{"formula": "(0001)-cut slab of B4 (wurtzite, P63mc) GaN with 7 cationic layers and vacuum on both sides", "case": "2×2 cell, with 3 × (OH⁻ added on the positive face and H⁺ added on the negative face), doped with 1 Y for Ga per 35 Å² cell, dopants in the outermost cation layer at the polarization's positive face", "xc": "PBEsol on r2SCAN+rVV10 geometries", "remark": "not checked against measurements; sensitive to the arrangement of H", "change on doping in the vacuum-level step (polarization's positive face minus polarization's negative face) [eV]": 0.01}
{"formula": "polar o-phase (Pca21) Hf0.5Zr0.5O2 (100) film with 6 layers of metal ions and vacuum on both sides", "case": "polar axis c, Hf and Zr in alternate planes, 1×2 cell, bare, doped with 1 La for Hf and 1 F for O per 51 Å² cell, dopants in the middle layers", "xc": "r2SCAN on r2SCAN+rVV10 geometries", "remark": "not checked against measurements; its sign can depend on which middle layer the dopants took", "change on doping in the vacuum-level step (face with the higher vacuum level before doping minus face with the lower vacuum level before doping) [eV]": -0.35}
{"formula": "polar o-phase (Pca21) ZrO2 (111) film with 6 layers of metal ions and vacuum on both sides", "case": "polar axis c, with 1 × (OH⁻ added on the positive face and H⁺ added on the negative face), doped with 1 La for Zr and 1 interstitial H per 46 Å² cell, dopants in the outermost cation layer at the polarization's negative face", "xc": "r2SCAN on r2SCAN+rVV10 geometries", "remark": "not checked against measurements; sensitive to the arrangement of H", "change on doping in the vacuum-level step (polarization's positive face minus polarization's negative face) [eV]": 0.99}
{"formula": "polar o-phase (Pca21) Hf0.5Zr0.5O2 (100) film with 6 layers of metal ions and vacuum on both sides", "case": "polar axis c, Hf and Zr in alternate planes, 1×2 cell, bare, doped with 2 Lu for Hf and 1 O vacancy per 51 Å² cell, dopants in the middle layers", "xc": "LDA on r2SCAN+rVV10 geometries", "remark": "not checked against measurements; includes a rearrangement of a face; its sign can depend on which middle layer the dopants took", "change on doping in the vacuum-level step (face with the higher vacuum level before doping minus face with the lower vacuum level before doping) [eV]": -0.34}